Calculated properties

Crystal; Symmetry; Case; Method; Result; experimental value
Ga4Li3; P-4m2, tetragonal; -; r²SCAN; "mass per unit volume 4.46 g/cm³; cohesive energy 2.65 eV atom⁻¹; density of states at the Fermi energy 0.19 per eV per atom"; -
Eu2SBr2; P-3m1, trigonal; -; r²SCAN+rVV10; "mass per unit volume 5.38 g/cm³; ΔE vs. competing phases 56 meV per atom; cohesive energy 4.51 eV atom⁻¹"; -
TaNi; P4/mmm; -; r²SCAN; "mass per unit volume 13.96 g/cm³; ΔE vs. competing phases 67 meV per atom; cohesive energy 6.53 eV atom⁻¹; density of states at the Fermi energy 0.60 per eV per atom"; -
Na2AgPbF8; P4; -; r²SCAN; "mass per unit volume 5.46 g/cm³; ΔE vs. competing phases 77 meV per atom; cohesive energy 3.43 eV atom⁻¹"; -
VAlO4; Cmcm, orthorhombic; nonmagnetic calculation; r²SCAN; "mass per unit volume 3.65 g/cm³; cohesive energy 6.11 eV atom⁻¹"; -
FeF2; I41/amd; -; r²SCAN+U; "mass per unit volume 3.35 g/cm³; ΔE vs. competing phases 224 meV per atom"; FeF2 (rutile, P42/mnm): density 4.28 g/cm³
ZnIrC2N2; Cmcm, orthorhombic; -; r²SCAN; "mass per unit volume 5.39 g/cm³; cohesive energy 5.33 eV atom⁻¹; density of states at the Fermi energy 0.093 per eV per atom"; -
Ag15Mn2O3; P-3m1, trigonal; -; r²SCAN; "mass per unit volume 9.39 g/cm³; ΔE vs. competing phases 58 meV per atom; cohesive energy 3.36 eV atom⁻¹; density of states at the Fermi energy 0.25 per eV per atom"; -
Mn2ZnSe4; I-4, tetragonal; -; r²SCAN; "mass per unit volume 4.75 g/cm³; ΔE vs. competing phases 174 meV per atom; cohesive energy 3.20 eV atom⁻¹; density of states at the Fermi energy 0.37 per eV per atom"; -
Mn3NiLa4O12; R-3, rhombohedral; -; r²SCAN+rVV10; "mass per unit volume 6.93 g/cm³; ΔE vs. competing phases 1 meV per atom; cohesive energy 6.31 eV atom⁻¹"; -
ZnCuF4; P21/c, monoclinic; -; r²SCAN; "mass per unit volume 4.96 g/cm³; cohesive energy 3.69 eV atom⁻¹"; -
LiRhGa2; Fm-3m; -; r²SCAN; "mass per unit volume 7.64 g/cm³; ΔE vs. competing phases -9 meV per atom; cohesive energy 3.75 eV atom⁻¹; density of states at the Fermi energy 0.34 per eV per atom"; -